First-principles data

crystal & symmetry & functional & average volume per atom [Å³/atom] \\
\hline
rhombohedral Zr$_2$Cu$_5$Zn$_{12}$ & R$\bar{3}$m & r2SCAN & 14 \\